compound; system; method; remark; cleavage work within the CoSi film or substrate, leaving its interfacial layer attached [J/m^2]
the coincidence interface of B20 CoSi(001) with Ru(0001); matched at 5:15 surface cells, rotated by 11.6°, Ru strained by 2.5% and -1.4%; r2SCAN+rVV10; "not checked against measurements; an idealized interface; the interface was relaxed in a higher electronic state; its electronic or magnetic state is unsure"; 4.04
the coincidence interface of B20 CoSi(001) with two sheets of graphene; matched at 4:15 surface cells, rotated by 15°, graphene strained by 0.8% and -3%; r2SCAN+rVV10; "not checked against measurements; an idealized interface; the interface was relaxed in a higher electronic state; its electronic or magnetic state is unsure"; 3.85